(001) NbPRu surface (space group No. 62), 10.7 Å film / r²SCAN+D3(BJ)-ATM / surface energy: 3.0 J m-2
(10-10) AuInSc surface (space group No. 194), 12.4 Å film / HSE06 (remark: doubtful: it includes the strain energy of another functional's geometry) / surface energy: 1.3 J m-2
(100) AlAsGa2N2 surface (space group No. 44), 5.1 Å film / r2SCAN / mean nearest-neighbour distance: 1.990 Å / distance between the top and bottom atomic planes of the slab: 4.530 Å / shortest interatomic distance: 1.871 Å
(100) Cd2HgTe3 surface (space group No. 31), 9.2 Å film / r²SCAN+D3(BJ)-ATM / electron affinity χ: 3.9 eV
Ba3O6Ti2 (space group No. 139), cadmium-for-titanium substitution (CdTi), 1 in 6 / PET-MAD-S 1.6 (machine-learned potential) / substitution energy: 2.7 eV
Ag7AuSn (space group No. 44) / vdW-DF2 / atomic volume: 21 Å³ per atom
NSSc2 (space group No. 194), neutral nitrogen monovacancy (VN), 32-atom cell, from the pure elements / PBEsol / energy of formation: 4.6 eV
Co3NiCu3 (space group I4mm), (100) surface, 3.7 Å film / r2SCAN / near-Fermi-level density of states (DOS, window half-width ≈ 0.2 eV): 0.731 states/eV per atom / spin polarisation near the Fermi level: -58.28 % / highest spin magnetic moment among all atomic sites: 2.104 Bohr magnetons
P3Tc2 (space group No. 12) / PBEsol / near-Fermi-level density of states (DOS, window half-width ≈ 0.2 eV): 0.288 states/eV per atom
CdPb2Se2Te (space group No. 164), neutral tellurium on the lead site (TePb), 24-atom cell, from the pure elements / HSE06 (remark: doubtful: it includes the strain energy of another functional's geometry) / energy of formation: 1.7 eV
AuBi3Cu5Sn3 (space group No. 156), neutral tin on the copper site (SnCu) (site 5 of 5), 36-atom cell, from the pure elements / r2SCAN / energy of formation: 0.8 eV
Pt3S4Se4Sn (space group No. 164) / r²SCAN+D3(BJ) / E_f: -0.5 eV/atom
Cs2F6Pt (space group No. 164) / PBEsol / atomic volume: 18 Å³ per atom
(110) AlF6Fr2Tl surface (space group No. 225), 12.9 Å film / HSE06 / surface energy: 0.2 J m-2
(001) N3YZr2 surface (space group No. 139), 7.0 Å film / PBEsol / theoretical band gap E_g: 0.0 eV
Nb2CrMn (space group P4/mmm), neutral Cr-on-Nb antisite, 32-atom cell / r²SCAN+rVV10 / near-Fermi-level density of states (DOS, window half-width ≈ 0.4 eV): 0.668 states/eV per atom
AlMg2NaSe4 (space group No. 121) / PBEsol / softest optical mode frequency at q = 0 (negative if unstable): 63.04 1/cm / relative permittivity ε_r (electronic contribution, averaged over directions): 4.763 / long-wavelength refractive index n_∞ averaged over polarisation directions: 2.182 / n_e − n_o: 0.021
Nb14RhW (space group No. 65), neutral helium interstitial (He_i), 32-atom cell / PBEsol / near-Fermi-level density of states (DOS, window half-width ≈ 0.4 eV): 0.939 states/eV per atom
GeNi6Te2 (space group No. 107), phosphorus-for-tellurium substitution (PTe) (8-fold site), 1 in 8 / HSE06 / substitution energy: -0.9 eV
Ir3RhAl6 (space group P3m1), neutral Ir vacancy (site 2 of 3), 30-atom cell / HSE06 / near-Fermi-level density of states (DOS, window half-width ≈ 0.4 eV): 0.364 states/eV per atom
(110) Co3Zn surface (space group No. 123), 8.9 Å film / r2SCAN / near-Fermi-level density of states (DOS, window half-width ≈ 0.2 eV): 0.577 states/eV per atom / spin polarisation near the Fermi level: -52.20 % / highest spin magnetic moment among all atomic sites: 1.989 Bohr magnetons
La8PdSn2 (space group C2/m), (001) surface, 19.3 Å film / SG4 (remark: doubtful: it includes the strain energy of another functional's geometry) / surface energy: 1.0 J m-2
(11-20) HgO3Pb surface (space group No. 148), 8.7 Å film / SCAN / theoretical band gap E_g: 0.3 eV
Ga3In3N8Sc2 (space group No. 8), neutral gallium monovacancy (VGa) (site 1 of 3), 32-atom cell, from the pure elements / PBEsol (remark: doubtful: the cell, or its vacuum, may be too small for this result) / energy of formation: 6.3 eV